Calculated properties

We ran r2SCAN on Ge (001) with a NbPtSi overlayer and found that its interfacial energy σ is 1.31 J/m2.
We ran r2SCAN on InP (001) with a NiSb overlayer and found that its interfacial energy σ is 0.87 J/m2.
We ran r2SCAN on 6H-SiC (0001) with a PdSb₂ overlayer and found that its interfacial energy σ is 1.89 J/m2.
When C49-TiSi2 on Si(110), with segregated Sn is calculated with r2SCAN, the interfacial energy σ is 1.32 J/m2.